DFT results

Y12Cu6Bi (Im-3) by DFT-r2SCAN -> ⟨V_Bader⟩(Y) 21.6 Å³, ⟨V_Bader⟩(Cu) 28.4 Å³, ⟨V_Bader⟩(Bi) 50.1 Å³
C22H16N2O12 (P-1) by r2SCAN+rVV10 -> ⟨V_Bader⟩(C) 8.9 Å³, ⟨V_Bader⟩(H) 3.8 Å³, ⟨V_Bader⟩(O) 15.9 Å³, ⟨V_Bader⟩(N) 12.4 Å³
SrAgScTe3 (Pnma) by r2SCAN+rVV10 -> ⟨V_Bader⟩(Ag) 20.8 Å³, ⟨V_Bader⟩(Sr) 20.2 Å³, ⟨V_Bader⟩(Sc) 11.9 Å³, ⟨V_Bader⟩(Te) 40.4 Å³
TiAuAl (P6_3/mmc) by DFT-r2SCAN -> ⟨V_Bader⟩(Ti) 11.2 Å³, ⟨V_Bader⟩(Au) 29.5 Å³, ⟨V_Bader⟩(Al) 8.4 Å³
ScMgAuAl (F-43m) by DFT-r2SCAN -> ⟨V_Bader⟩(Sc) 11.6 Å³, ⟨V_Bader⟩(Mg) 5.9 Å³, ⟨V_Bader⟩(Au) 31.9 Å³, ⟨V_Bader⟩(Al) 24.5 Å³
Sr2Pd4ZnSb3 (P-4m2) by DFT-r2SCAN -> ⟨V_Bader⟩(Sr) 19.3 Å³, ⟨V_Bader⟩(Pd) 22.7 Å³, ⟨V_Bader⟩(Zn) 16.8 Å³, ⟨V_Bader⟩(Sb) 26.0 Å³
Mg3Ir2In3 (P-62m) by DFT-r2SCAN -> ⟨V_Bader⟩(Mg) 5.7 Å³, ⟨V_Bader⟩(Ir) 29.3 Å³, ⟨V_Bader⟩(In) 25.1 Å³
EuFe2B6 (Immm) by DFT-r2SCAN -> ⟨V_Bader⟩(Eu) 15.2 Å³, ⟨V_Bader⟩(Fe) 9.1 Å³, ⟨V_Bader⟩(B) 8.0 Å³
ThMgZn (P-62m) by DFT-r2SCAN -> ⟨V_Bader⟩(Th) 29.3 Å³, ⟨V_Bader⟩(Mg) 8.4 Å³, ⟨V_Bader⟩(Zn) 33.5 Å³
Pd13Te2 (P-1) by DFT-r2SCAN -> ⟨V_Bader⟩(Pd) 15.5 Å³, ⟨V_Bader⟩(Te) 18.1 Å³
C6H13N3O9S2 (P-1) by r2SCAN+rVV10 -> ⟨V_Bader⟩(C) 9.2 Å³, ⟨V_Bader⟩(H) 3.2 Å³, ⟨V_Bader⟩(O) 17.4 Å³, ⟨V_Bader⟩(N) 14.3 Å³, ⟨V_Bader⟩(S) 3.9 Å³
CaZnOSe (P6_3mc) by DFT-r2SCAN -> ⟨V_Bader⟩(Ca) 13.3 Å³, ⟨V_Bader⟩(Zn) 13.2 Å³, ⟨V_Bader⟩(O) 17.8 Å³, ⟨V_Bader⟩(Se) 30.5 Å³
RaSrP6 (Cm) by DFT-r2SCAN -> ⟨V_Bader⟩(Ra) 29.2 Å³, ⟨V_Bader⟩(Sr) 20.5 Å³, ⟨V_Bader⟩(P) 24.3 Å³
HoMnGe (Pnma) by DFT-r2SCAN -> ⟨V_Bader⟩(Ho) 17.0 Å³, ⟨V_Bader⟩(Mn) 16.2 Å³, ⟨V_Bader⟩(Ge) 25.3 Å³
Fe3Pt7 (C2/m) by DFT-r2SCAN -> ⟨V_Bader⟩(Fe) 9.7 Å³, ⟨V_Bader⟩(Pt) 16.7 Å³
Cs3Sc2CrTe6 (C2/m) by r2SCAN+rVV10 -> ⟨V_Bader⟩(Cs) 37.9 Å³, ⟨V_Bader⟩(Sc) 12.1 Å³, ⟨V_Bader⟩(Cr) 13.0 Å³, ⟨V_Bader⟩(Te) 43.7 Å³